Computed values

crystal  symmetry  functional  density [g/cm³]
Ca2 Ga7 Ir1  No. 115  r2SCAN  6.69